Q: What does r2SCAN ΔSCF give for Li on Be's site next to interstitial H in wurtzite BeO (P63mc) (charge 0, atom: Be with 4 O at 1.62 to 1.72 Å and 1 Li at 2.16 Å, 2.2 Å from the defect) (remark: such values missed their lab check, which had only other elements; functionals differ on Be's initial-state shifts)?
A: The initial-state component of the beryllium 1s XPS chemical shift, referenced to the defect-free host is -0.08 eV and the final-state relaxation contribution to the Be 1s BE shift from the perfect-lattice value is -0.03 eV.